Computed values

Task: estimate the DFT-r2SCAN result for Sn_i in amorphous Ru$_{50}$Zr$_{50}$ (largest-void insertion with ionic relaxation, mean of the per-site values) (remark: a learned potential made the glass).
Answer: electrons lost by Sn at its resting site (Bader analysis) -0.57 e, atomic volume of Sn at its relaxed site from Bader analysis 22.8 Å^3, magnetic moment of Sn at rest 0 μB and distance from Sn to its nearest neighbor at rest 2.71 Å

Q: What does DFT-r2SCAN give for a Cd–Sn defect pair ($\mathrm{Cd_{In}}$–$\mathrm{Sn_{In}}$) in indium(III) phosphide (charge 0, atom: Sn with 4 P at 2.50 to 2.53 Å, part of the defect)?
A: The Sn Bader charge q (ground state) is 1.01 e.